Crystal & Symmetry & System & Method & Remark & Result \\
\hline
Au₂Bi₂Cs₃K & #6 & - & DFT (r2SCAN) & - & ω_max(Γ) of the simulation cell 147.1 cm^-1; formation energy referenced to the Cmcm phases of Cs₂AuBi and K₂AuBi 5.921 meV per atom \\
Mn5Fe & P-62m & +3.38% shear strain between [11-20] and [1-100] & DFT (LDA) & - & average DOS within approximately ±0.2 eV of the Fermi level 1.248 states/eV per atom \\
Al4SiC4 & P63mc & +0.75% biaxial strain in the (0001) plane & PET-OMAD-S (machine-learned potential) & - & wavenumber of the lowest-lying optical phonon at the Brillouin zone centre (negative if imaginary) 79.35 cm^-1 \\
W2MoSi2C5 & P3m1 & - & SevenNet-l3i5 (machine-learned potential) & - & V/N 11.7 Å³/atom \\
ScAgZnAl & F-43m & +2% biaxial strain in the (001) plane & DFT (r2SCAN) & doubtful: the average over energy may be far from the value at the Fermi level itself, and can even change the other way & average DOS within approximately ±0.2 eV of the Fermi level 0.295 states/eV per atom \\
AuBaCdGe₂ & #119 & - & DFT-PBEsol & - & wavenumber of the lowest-lying optical phonon at the Brillouin zone centre (negative if imaginary) 35.44 cm^-1; phonon-limited in-plane resistivity ρab at 300 K 26.02 uOhm cm; phonon contribution to the c-axis resistivity at 300 K 22.44 uOhm cm; EPC constant λ 0.439; electronic mean free path ℓ at 300 K 8.650 nm \\
Zr6Ta3Ir2Rh & Cmmm & +0.75% biaxial strain in the (100) plane & DFT-PBEsol & - & wavenumber of the lowest-lying optical phonon at the Brillouin zone centre (negative if imaginary) 40.28 cm^-1 \\
LaN₆Sc₅ & #164 & - & PET-MAD-S 1.6 (machine-learned potential) & - & bulk modulus B 173 GPa \\